## bare Si(100), with buckled dimers (p(2×2)), one impact of a neutral 25 eV Ar atom, incident at 75° from the normal, on a line that passes 1.56 Å from Si at the top and 1.55 Å from Si 0.7 Å below the top, slab at 0 K, depths below the host's highest atom, negative above it
r2SCAN molecular dynamics results
remark: one trajectory, not a mean
E_k(slab) after 1.2 fs: 0.00 eV
E_k(slab) after 7.1 fs: 0.00 eV
E_k(slab) after 13 fs: 0.00 eV
E_k(slab) after 18.9 fs: 0.00 eV
E_k(slab) after 24.8 fs: 0.00 eV
E_k(slab) after 30.7 fs: 0.00 eV

## β-Si3N4(0001) with 6.0 F and 6.0 NH per nm², one impact of a neutral 25 eV Ar atom, incident along the normal, on a line that passes 0.15 Å from H 0.7 Å above the top and 0.52 Å from N 0.2 Å below the top, slab at 0 K, depths below the host's highest atom, negative above it
r2SCAN molecular dynamics results
remark: one trajectory, not a mean
E_k(slab) after 1.2 fs: 0.00 eV
E_k(slab) after 7.1 fs: 0.00 eV
E_k(slab) after 13 fs: 0.03 eV
E_k(slab) after 19 fs: 1.29 eV
E_k(slab) after 26.7 fs: 4.53 eV
E_k(slab) after 27.6 fs: 5.25 eV

## bare Al(111), one impact of a neutral 25 eV Ar atom, incident along the normal, aimed at a point 0.1 Å from the highest Al atom, on a line that passes 0.10 Å from Al at the top and 1.54 Å from Al 2.5 Å below the top, slab at 0 K, depths below the host's highest atom, negative above it
r2SCAN molecular dynamics results
remark: one trajectory, not a mean
E_k(slab) after 1.2 fs: 0.00 eV
E_k(slab) after 7.1 fs: 0.00 eV
E_k(slab) after 13 fs: 0.00 eV
E_k(slab) after 19.1 fs: 0.06 eV
E_k(slab) after 26 fs: 5.28 eV
E_k(slab) after 27.5 fs: 9.12 eV

## siloxane-bridged bare quartz SiO₂(0001) (α phase), one impact of a neutral 25 eV H atom, incident along the normal, aimed at a point 0.1 Å from the highest Si atom, on a line that passes 1.57 Å from O at the top and 1.51 Å from O 0.1 Å below the top, slab at 0 K, depths below the host's highest atom, negative above it
r2SCAN molecular dynamics results
remark: the pseudopotentials make the closest collision's repulsion too low; one trajectory, not a mean
E_k(slab) after 0.1 fs: 0.00 eV
E_k(slab) after 1 fs: 0.00 eV
E_k(slab) after 2 fs: 0.00 eV
E_k(slab) after 2.9 fs: 0.01 eV
E_k(slab) after 4.1 fs: 0.79 eV
E_k(slab) after 4.6 fs: 1.95 eV